DFT results

- triclinic C₈H₂₆Al₂N₄ in P-1: HISS calculated lowest direct band-gap energy E_dir 5.745 eV
- hexagonal Cu1 Ni1 Pd1 Si3 Y3 in P-6, (0001) in-plane biaxial strain of +2.4%, no out-of-plane cell relaxation: r²SCAN+rVV10 near-Fermi-level density of states (DOS, window half-width ≈ 0.2 eV) 0.291 states/eV per atom, strain energy 14.32 meV/atom, average in-plane stress (σ_xx + σ_yy)/2 (tensile > 0) 5.165 GPa